DFT results

tetragonal CaIr2SiAs in P4/nmm | r2SCAN meta-GGA | free-carrier plasma frequency: 4.07 eV | Fermi-surface rms average of v_F: 4.90 ×10⁵ m/s | ρλ: 16.1 ×10⁻¹⁶ Ω m² | smallest principal plasma frequency: 2.56 eV | Drude plasma energy (maximum over directions): 4.65 eV | ρλ along the most favorable axis: 12.7 ×10⁻¹⁶ Ω m²